DFT results

rhombohedral C4 Nb3 W1 (space group R-3m, No. 166), (11-20) surface plane, 7.8 Å thin film by PET-OMat-S (machine-learned potential) → surface energy 2.48 J/m²
V, (0001) thin film, ~11 Å thick, outermost V replaced by Ti by HSE06 → calculated band gap 0.00 eV
La2Pd6Sn (space group P-3m1) by HSE06 → calculated band gap 0.00 eV
monoclinic Sc3 Te4 (space group C2/m, No. 12) by r2SCAN → formation energy -1.46 eV per atom